WC-type TaN with Cu substituted on Ta sites at the (11-21) twin boundary, 0.66 nm² per solute atom by RPBE (remark: not checked against measurements) → minimum segregation energy over all sites, relative to a substitutional site in bulk TaN (negative if bound) -1.40 eV